DFT results

## reaction Ru(dmpd)2* → Ru(dmpd)* + dmpd* on Ru(0001) precovered with 0.6 dmpd per nm², 1.59 nm² cell, dmpd: 2,4-dimethylpentadienyl
RPBE//rev-vdW-DF2 results
remark: the path may rise further; only an estimate, as no saddle converged; the reactant is unbound in this method, so this means little
Ea from the adsorbed reactant: 1.19 eV